Calculated properties

The reaction Ru(EtCp)2 → C14H17Ru* + H* (by C-H scission; Ru(EtCp)2 = bis(ethylcyclopentadienyl)ruthenium) at a full inhibitor layer of 3-hexyne (bound by hexyne → C6H9* + ½ H2; 3.2 per nm²) on bare ruthenium(0001) (surface cell area 1.57 nm²) was studied in optB88-vdW//r²SCAN+rVV10 (remark: not checked against measurements), where its final-state energy with products adsorbed, relative to reactants at infinite separation equals 0.80 eV. Within optB88-vdW//rev-vdW-DF2, the reaction BNB* → BN* + B* on Ir(111) (remark: not checked against measurements) is found to have a reaction energy with each species adsorbed separately of 1.00 eV. The reaction Co(CO)3(NO) → Co(CO)2(NO)* + CO* on bare Cu(111) (0.88 nm² cell) was studied in RPBE//r²SCAN+rVV10 (remark: not checked against measurements), where its final-state energy with products adsorbed, relative to reactants at infinite separation equals 0.25 eV. The reaction O-H* + Ru(EtCp)(dmpd) → O-Ru(EtCp)* + Hdmpd (Ru(EtCp)(dmpd) = (2,4-dimethylpentadienyl)(ethylcyclopentadienyl)ruthenium) at a full inhibitor layer of bis(dimethylamino)dimethylsilane (bound by SiMe2(NMe2)2 + H* → SiC4H12N* + C2H7N; 0.7 per nm²) on amorphous SiO2 with a methylated surface, used as a model of SiOCH, having 2.8 Si-CH3 and 1.4 OH per square nanometer (surface cell area 1.45 nm²) was studied in optB88-vdW//r²SCAN+rVV10 (remark: not checked against measurements; one patch of a glass that a learned potential made; the slab may have a lower form), where its final-state energy with products adsorbed, relative to reactants at infinite separation equals -0.22 eV and its ΔE_rxn (separated reactants → separated products) equals 1.59 eV. CH3NCH* → CH3N* + CH* on Si-terminated CoSi2(111) was studied in r²SCAN+rVV10//rev-vdW-DF2 (remark: not checked against measurements), where its reaction energy with each species adsorbed separately equals 1.06 eV. the reaction MoO* → Mo* + O* on Si-terminated Mo3Si(110) was studied in r²SCAN+rVV10//rev-vdW-DF2 (remark: this method puts whole depositions too far uphill), where its reaction energy with each species adsorbed separately equals 0.66 eV. Within RPBE//rev-vdW-DF2, Al(CH3)2Br* → Al(CH3)Br* + CH3* on Al-terminated Al3Ta(110) (remark: this method puts whole depositions too far uphill) is found to have a reaction energy with each species adsorbed separately of 0.09 eV. Within r²SCAN+rVV10, the reaction O-H* + Ru(EtCp)2 → O-Ru(EtCp)* + EtCpH (Ru(EtCp)2 = bis(ethylcyclopentadienyl)ruthenium) at a full inhibitor layer of bis(dimethylamino)dimethylsilane (bound by SiMe2(NMe2)2 + H* → SiC4H12N* + C2H7N; 3.1 per nm²), less one molecule per cell, on amorphous Ta2O5 film surface with an areal OH density of 4.7/nm² (surface cell area 1.27 nm²) (remark: not checked against measurements; one patch of a glass that a learned potential made; the slab has a lower form) is found to have a final-state energy with products adsorbed, relative to reactants at infinite separation of 0.66 eV and a ΔE_rxn (separated reactants → separated products) of 2.03 eV. the reaction Ti(CH3CH(CH3)O)2* + H* → Ti(CH3CH(CH3)O)* + CH3CH(CH3)OH* on Al-terminated γ-TiAl(110) was studied in r²SCAN+rVV10//rev-vdW-DF2 (remark: this method puts whole depositions too far uphill; the energy of spin polarization is rev-vdW-DF2's; the slab's lower magnetic state isn't used), where its reaction energy with each species adsorbed separately equals 2.15 eV. Within optB88-vdW//rev-vdW-DF2, the W(CH3)2 + H → W(CH3) + CH4 reaction with all species adsorbed on W(110) (remark: this method puts whole depositions too far uphill) is found to have a reaction energy with each species adsorbed separately of 0.98 eV. Within r²SCAN+rVV10, the reaction Si-Si + HF → Si-F + H-Si of one molecule with one Si-Si bond in silicon-rich hydrogenated amorphous silicon nitride (SiN:H) with 13% H (modelled as Si52N56H16) (at one 2.33 Å bond picked as typical, with the attacked Si bonded to 3 N and 1 Si, and the leaving Si to 2 N and 2 Si at angles of 102°, 111° and 134° to the bond) (remark: this method missed its lab check on reaction energies; the glass is a bond-switching model) is found to have a ΔrE relative to the infinitely separated molecule and glass, negative if exoergic of -1.21 eV. The etch step Cl2(g) → Cl (on 1 Si) + Cl (on 2 Ni) (Cl2 breaking its Cl-Cl bond) on clean NiSi(010) (Pnma setting, b the shortest axis) (1.13 nm² supercell) was studied in rev-vdW-DF2//r²SCAN+rVV10 (remark: not checked against measurements; the surface is metastable, as it has a lower form), where its energy of reaction, separated reactants to product equals -4.07 eV. Within rev-vdW-DF2, the elementary step *Ni(tmeda)Cl2 + *Al(CH3)3 → *Ni(tmeda)Cl + *Al(CH3)3Cl on NiAl(110) (Al/Ni-terminated) (tmeda: tetramethylethylenediamine) (remark: this method puts whole depositions too far uphill) is found to have a reaction energy with each species adsorbed separately of -0.72 eV. the reaction H2* + O* → OH* + H* on Mo/Si-terminated tetragonal MoSi2(110) was studied in r²SCAN+rVV10//rev-vdW-DF2 (remark: not checked against measurements), where its reaction energy with each species adsorbed separately equals 0.57 eV. Within optB88-vdW//r²SCAN+rVV10, the reaction HfCl4 → HfCl4* (between the inhibitors) at a full inhibitor layer of trimethoxy(propyl)silane (bound by Si(nPr)(OMe)3 → SiC5H13O2* + CH2O* + ½ H2; 2.0 per nm²) on bare Mo(110) (1.54 nm² cell) (remark: not checked against measurements; the inhibitors move aside, over an unknown barrier) is found to have a final-state energy with products adsorbed, relative to reactants at infinite separation of -1.78 eV. Within r²SCAN+rVV10, the reaction SiH2(g) + Cl* → SiH2Cl* (insertion in a surface bond) at a surface Si atom that is rebonded to a step on Cl-covered Si(001)-2×1 with rebonded SB steps (4.73 nm² supercell) (remark: not checked against measurements; a structure isn't fully relaxed; other bonds change too; the product isn't quite the equation's) is found to have a product energy referenced to the separated reactants of -1.23 eV. The reaction O-H* + MoO2Cl2 → O-MoO2Cl* + HCl at a full inhibitor layer of butanethiol (bound by BuSH + OH* → C4H9S* + H2O; 2.7 per nm²) on amorphous TiO2 film surface with an areal OH density of 4.1/nm² (surface cell area 1.46 nm²) was studied in HSE06-D3(BJ)//r²SCAN+rVV10 (remark: not checked against measurements; one patch of a glass that a learned potential made), where its final-state energy with products adsorbed, relative to reactants at infinite separation equals -0.79 eV. *CH2NC → *CHNC + *H over Co(0001) was studied in optB88-vdW//rev-vdW-DF2 (remark: not checked against measurements), where its reaction energy with each species adsorbed separately equals 0.11 eV. TiHN* dissociation into TiH* and N* on the N/Ti-terminated TiN(100) surface was studied in r²SCAN+rVV10//rev-vdW-DF2 (remark: this method puts whole depositions too far uphill), where its reaction energy with each species adsorbed separately equals 3.12 eV. The reaction Bi (adatom) + Ge (top layer) → Bi (top layer) + Ge (adatom) (an adatom's exchange into the top layer) on clean Si(001)-(2×1) surface with Ge as the topmost atomic layer (2.36 nm² supercell) was studied in rev-vdW-DF2//r²SCAN+rVV10 (remark: not checked against measurements), where its energy of reaction equals -0.30 eV. Within RPBE//r²SCAN+rVV10, the ligand transfer F* + Si(CH3)3(NMe2) → NMe2* + SiF(CH3)3, which hands NMe2 to a top Hf atom (originally bonded to 5 F and 1 O) on F-covered amorphous HfO2 (6.7 F atoms/nm²) (1.19 nm² supercell) (remark: not checked against measurements; one patch of a glass that a learned potential made; the product has a lower form; the surface is metastable, as it has a lower form) is found to have a ΔE_rxn (separated reactants → separated products) of 0.12 eV and a ΔE_des of the gaseous product of -0.56 eV. The reaction O-H* + Ru(chd)(CO)3 → O-Ru(CO)3(chd·H)* (Ru(chd)(CO)3 = tricarbonyl(1,3-cyclohexadiene)ruthenium) on Cu2O(100) model of the Cu native oxide, with 5.6 bridging OH sites per nm² (surface cell area 1.43 nm²) was studied in rev-vdW-DF2//r²SCAN+rVV10 (remark: not checked against measurements), where its final-state energy with products adsorbed, relative to reactants at infinite separation equals 0.17 eV. decomposition of adsorbed Rh(C2H4)2 to adsorbed Rh(C2H4) and adsorbed C2H4 on the Rh(211) surface was studied in optB88-vdW//rev-vdW-DF2 (remark: this method puts whole depositions too far uphill; a pose with a barely broken bond is lower), where its reaction energy with each species adsorbed separately equals -0.40 eV. Within RPBE//r²SCAN+rVV10, the reaction CH3* + H* → CH2* + H2(g) (elimination from an adsorbed fragment; the group's H leaves with the other site's H, and its C atom bonds to that site) at an atom of a step's edge and a top atom bonded to it (Si-CH3 and C-H) on otherwise H-covered 4H-SiC(000-1) with bilayer steps (2.62 nm² cell) (remark: not checked against measurements) is found to have a ΔE to the non-interacting products (reaction energy) of 2.90 eV, a surface reaction energy excluding product desorption of 2.93 eV and an energy of desorption of the gaseous product of -0.03 eV.